Simulation summary

Crystal & Symmetry & Method & Result \\
\hline
TaLaBa$_2$O$_6$ & C2/m & hybrid DFT (HSE06) & calculated energy band gap 5.1 eV \\
NpCs$_2$O$_2$Br$_4$ & C2/m & r2SCAN+U & opposite-spin valence band edge below the VBM 0.02 eV; E$_{CBM}$(opposite spin) − E$_{CBM}$ 0.62 eV \\
CuPdMg$_2$ & P4/mmm & DFT (r2SCAN) & magnitude of the Pd quadrupole coupling constant 26.1 MHz; frequency of the uppermost Pd NQR line 7.84 MHz; electric field gradient V$_{zz}$ at Cu -0.32 ×10²¹ V/m²; (V$_{xx}$ − V$_{yy}$)/V$_{zz}$ at the Cu site 0.00; magnitude of the Cu quadrupole coupling constant 1.68 MHz; frequency of the uppermost Cu NQR line 0.842 MHz \\
C$_{10}$H$_8$Hg$_2$N$_6$S$_4$ & C2/c & r2SCAN+rVV10 shifted to the HSE06 gap & direct optical absorption onset E$_{onset}$ at 1 μm⁻¹ 4.01 eV; calculated onset energy in excess of the band gap E$_g$ 0.11 eV; direct optical absorption onset E$_{onset}$ at 10 μm⁻¹ 4.16 eV; α$_{direct}$ at λ = 589 nm 0.00 per μm; photovoltaic efficiency limit of a 0.5 μm film from direct optical transitions 0.0 % \\